transition-state theory on ωB97M-V//r2SCAN+rVV10 gives the reaction [C2H3O2]* + Ru(dmpd)2 → dmpd* + [C2H3O2]Ru(dmpd) (Ru(dmpd)2 = bis(2,4-dimethylpentadienyl)ruthenium) at a full inhibitor layer of acetic acid (bound by AcOH + OH* → C2H3O2* + H2O; 3.4 per nm²) on amorphous SiO2 surface with an OH density of 4.1 nm⁻² (1.45 nm² cell, gas at 10 Pa) (remark: not checked against measurements; a higher saddle may lie on the way; from a constrained structure, not a true saddle; one patch of a glass that a learned potential made; the by-product is still bonded; the slab has a lower form; with estimated vibrations) a log10 of the net rate per site in s⁻¹, ignoring competing reactions (150 °C) of -34.3, a log10 of the net rate per site in s⁻¹, ignoring competing reactions (250 °C) of -28.0 and a log10 of the net rate per site in s⁻¹, ignoring competing reactions (350 °C) of -23.8.